TlI (space group R-3)
functional: r2SCAN+rVV10
mass per unit volume: 6.78 g/cm³
energy relative to the most stable decomposition products: 49 meV/atom
cohesive energy of the solid: 2.58 eV per atom
measured: TlI (Cmcm): cohesive energy 2.1 eV per atom; TlI (phase not stated): density 7.1 g/cm³ (one of two forms listed, form not named)

CsInSnCl6 (space group P212121)
functional: HSEsol
formation enthalpy: -1.43 eV per atom